Computed values

formula & symmetry & method & remark & effective mass of electrons [mₑ] \\
\hline
Cs2LiScCl6 & P-3m1 & r²SCAN & - & 3.25 \\
Sr$_3$TiSn$_2$O$_9$ & P$\bar{3}$m1, no. 164 & HSE & - & 0.69 \\
CsAuS$_2$ & P4/mbm, no. 127 & BEEF-vdW & - & 0.70 \\
Cd$_2$Pb$_2$S$_3$Se & Pmm2, no. 25 & r²SCAN & doubtful & 0.48 \\
YTlSe$_2$ & P6$_3$/mmc, no. 194 & MN15-L & - & 0.45 \\
MgAg2SnSe4 & I-42m & TPSS & doubtful: the gap is so narrow that the bands may be inverted & 0.06 \\
PbZn4S2Se3 & R3m & r²SCAN & - & 0.99 \\
Ag$_2$Bi$_2$S$_3$Se & C2, no. 5 & GGA-PBEsol & doubtful & 0.14 \\
BaPtSe$_6$ & P$\bar{1}$, no. 2 & MS0 & - & 0.53 \\
MgCd$_3$STe$_3$ & P3m1, no. 156 & r²SCAN & - & 0.14 \\
AsPO$_4$ & Cmcm, no. 63 & r²SCAN & - & 1.34 \\
BeCd2Se3 & P3m1 & LDA & - & 0.09 \\